## TiNbTa8Mo2 (P-1)
DFT-LDA results
remark: doubtful: it includes the strain energy of another functional's geometry
E_mix (ref. NbTa4Mo and TiTa4Mo, both C2/m): 1.684 meV atom⁻¹